{"compound": "an extra W atom in amorphous GeSe", "system": "charge +5, Fermi level at mid-gap, mean over cells' lowest sites", "method": "r²SCAN", "remark": "not checked against measurements; a learned potential made the glass", "incorporation energy with respect to bulk W [eV]": 3.43, "insertion energy relative to an isolated W atom [eV]": -4.49}
{"compound": "Si2 Zr1", "space_group": "Cmcm", "system": "Be substitutional on Si, the lowest of the inequivalent sites", "method": "optB86b-vdW on r2SCAN geometries", "remark": "not checked against measurements", "defect formation energy of dissolved Be, chemical potentials fixed by bulk Be and bulk Si [eV]": 0.08}
{"compound": "an extra Re atom in amorphous MoN", "system": "relaxed from the largest voids, mean over sites", "method": "PBEsol on r2SCAN geometries", "remark": "not checked against measurements; a learned potential made the glass; the glass settled further at some sites", "incorporation energy with respect to bulk Re [eV]": 0.74}
{"compound": "Ir1 Si1", "space_group": "Pnma", "system": "Hf substitutional on Si, rich limits set by the pure elements or spontaneous vacancies, ignoring other compounds", "method": "r²SCAN", "remark": "not checked against measurements", "defect formation energy of dissolved Hf, Ir-rich chemical potentials, bulk Hf reference [eV]": -0.86, "defect formation energy of dissolved Hf, Si-rich chemical potentials, bulk Hf reference [eV]": 0.60}
{"compound": "W2C", "space_group": "P-31m", "system": "Re on W's site, rich limits set by the pure elements or spontaneous vacancies, ignoring other compounds", "method": "optB86b-vdW on r2SCAN geometries", "remark": "not checked against measurements", "defect formation energy of dissolved Re, W-rich chemical potentials, bulk Re reference [eV]": 0.51, "defect formation energy of dissolved Re, C-rich chemical potentials, bulk Re reference [eV]": 0.43}
{"compound": "CaMgSi₂O₆ in the amorphous state", "system": "one H2 molecule, at one cell's lowest site, centred 2.6 Å from the nearest atom of the undisturbed glass, closest contact H to O 2.42 Å", "method": "r2SCAN+rVV10", "remark": "not checked against measurements; a learned potential made the glass", "dissolution energy (referenced to the free gas, negative if favorable) [eV]": -0.21, "zero-point correction to the dissolution energy [eV]": 0.10}
{"compound": "Mo1 Si2", "space_group": "I4/mmm", "system": "S interstitial, most stable site, S next to 3 Si and 3 Mo, host Si displaced off the lattice sites, S taken from S2 gas", "method": "RPBE on rescaled r2SCAN geometries", "remark": "not checked against measurements", "solution energy E_sol excluding zero-point energy [eV]": 5.79, "solution energy E_sol with r²SCAN ZPE [eV]": 5.84}
{"compound": "single Ni interstitial in amorphous SiOₓ, x = 1.5", "system": "charge 0, mean over cells' lowest sites", "method": "r2SCAN+rVV10 on r2SCAN geometries", "remark": "not checked against measurements; the glass is a bond-switching model", "incorporation energy with respect to bulk Ni [eV]": 1.52, "insertion energy relative to an isolated Ni atom [eV]": -3.33}
{"compound": "bismuth interstitial in amorphous Cu₅₀Ta₅₀", "system": "relaxed from the largest voids, mean over sites", "method": "r²SCAN", "remark": "not checked against measurements; a learned potential made the glass", "incorporation energy with respect to bulk Bi [eV]": 1.74}
{"compound": "Al2 Au1", "space_group": "Fm3̄m", "system": "Ge substitutional on Au, rich limits set by the pure elements or spontaneous vacancies, ignoring other compounds", "method": "RPBE on r2SCAN geometries", "remark": "not checked against measurements", "defect formation energy of dissolved Ge, Au-rich chemical potentials, bulk Ge reference [eV]": 1.53, "defect formation energy of dissolved Ge, Al-rich chemical potentials, bulk Ge reference [eV]": 0.28}
{"compound": "indium interstitial in amorphous La₂Si₂O₇", "system": "charge 0, mean over cells' lowest sites", "method": "PBEsol on r2SCAN geometries", "remark": "not checked against measurements; a learned potential made the glass", "incorporation energy with respect to bulk In [eV]": 2.07, "insertion energy relative to an isolated In atom [eV]": -0.65}
{"compound": "Al1 Ir1", "space_group": "Pm3̄m", "system": "Bi substitutional on Al", "method": "optB86b-vdW on r2SCAN geometries", "remark": "not checked against measurements", "defect formation energy of dissolved Bi, chemical potentials fixed by bulk Bi and bulk Al [eV]": 6.26}
{"compound": "TiSi₂O₆ in the amorphous state", "system": "one triplet O2 molecule, at one cell's lowest site, centred 3.09 Å from the nearest atom of the undisturbed glass, closest contact O to O 3.04 Å", "method": "r2SCAN on r2SCAN+rVV10 geometries", "remark": "not checked against measurements; a learned potential made the glass; the search can miss sites where the gas takes an electron or reacts", "dissolution energy (referenced to the free gas, negative if favorable) [eV]": -0.11}
{"compound": "molybdenum interstitial in amorphous Hf₂Si₂O₅N₂", "system": "charge +4, Fermi level at mid-gap, mean over cells' lowest sites", "method": "HSE06 on r2SCAN geometries", "remark": "not checked against measurements; a learned potential made the glass", "insertion energy relative to an isolated Mo atom [eV]": -2.38}
{"compound": "C1 Zr1", "space_group": "Fm3̄m", "system": "bound B–vacancy pair, with the vacancy on the Zr site,, B next to 4 C, host C displaced off the lattice sites, including the vacancy's formation, B taken from α-rhombohedral B, removed Zr referred to the pure element", "method": "r²SCAN", "remark": "not checked against measurements", "solution energy E_sol excluding zero-point energy [eV]": 6.60}
{"compound": "Ti2CN", "space_group": "I41/amd", "system": "Pt on Ti's site, an ordered alloy", "method": "r²SCAN", "remark": "not checked against measurements", "defect formation energy of dissolved Pt, chemical potentials fixed by bulk Pt and bulk Ti [eV]": 6.68}
{"compound": "Ti2AlC", "space_group": "P63/mmc", "system": "Li on Ti's site", "method": "PBEsol on r2SCAN geometries", "remark": "not checked against measurements; a structure wasn't relaxed in its final electronic state", "defect formation energy of dissolved Li, chemical potentials fixed by bulk Li and bulk Ti [eV]": 3.10}
{"compound": "Ir1 O2", "space_group": "P4₂/mnm", "system": "Bi substitutional on Ir, rich limits set by the pure elements or spontaneous vacancies, ignoring other compounds", "method": "RPBE on r2SCAN geometries", "remark": "not checked against measurements", "defect formation energy of dissolved Bi, Ir-rich chemical potentials, bulk Bi reference [eV]": 0.63, "defect formation energy of dissolved Bi, O-rich chemical potentials, bulk Bi reference [eV]": -1.20}
{"compound": "an extra Ir atom in amorphous La2Hf2O7", "system": "charge +3, Fermi level at mid-gap, mean over cells' lowest sites", "method": "r²SCAN", "remark": "not checked against measurements; a learned potential made the glass; the glass settled further in some cells", "incorporation energy with respect to bulk Ir [eV]": 3.89, "insertion energy relative to an isolated Ir atom [eV]": -3.21}
{"compound": "Si1 Ti1", "space_group": "Pnma", "system": "Sn interstitial", "method": "r²SCAN", "remark": "not checked against measurements; it pushes an atom of Si off its site", "E_sol(Sn) vs. bulk Sn [eV]": 5.80}
{"compound": "TiN", "space_group": "Fm-3m", "system": "Os on Ti's site, rich limits set by the pure elements or spontaneous vacancies, ignoring other compounds", "method": "r²SCAN", "remark": "not checked against measurements", "defect formation energy of dissolved Os, Ti-rich chemical potentials, bulk Os reference [eV]": 5.07, "defect formation energy of dissolved Os, N-rich chemical potentials, bulk Os reference [eV]": 2.85}
{"compound": "Nb1 Si2", "space_group": "P6₂22", "system": "Al substitutional on Nb, rich limits set by the pure elements or spontaneous vacancies, ignoring other compounds", "method": "r²SCAN", "remark": "not checked against measurements", "defect formation energy of dissolved Al, Nb-rich chemical potentials, bulk Al reference [eV]": 3.32, "defect formation energy of dissolved Al, Si-rich chemical potentials, bulk Al reference [eV]": 1.72}
{"compound": "N3 Nb4", "space_group": "I4/mmm", "system": "In substitutional on N, the lowest of the inequivalent sites, rich limits set by the pure elements or spontaneous vacancies, ignoring other compounds", "method": "RPBE on r2SCAN geometries", "remark": "not checked against measurements", "defect formation energy of dissolved In, Nb-rich chemical potentials, bulk In reference [eV]": 7.44, "defect formation energy of dissolved In, N-rich chemical potentials, bulk In reference [eV]": 9.27}
{"compound": "Ta4N5", "space_group": "I4/m", "system": "V on Ta's site", "method": "RPBE on r2SCAN geometries", "remark": "not checked against measurements", "defect formation energy of dissolved V, chemical potentials fixed by bulk V and bulk Ta [eV]": 0.20}